Calculated properties

Cu(001) on TiO2(001) (brookite structure)
functional: r2SCAN+rVV10
remark: this method failed a lab check: a work of adhesion's change between two substrates
work of interfacial separation per unit area: 1.13 J/m2
work of adhesion (capped at twice the metal surface energy): 1.13 J/m2
contact angle θ: 116 degrees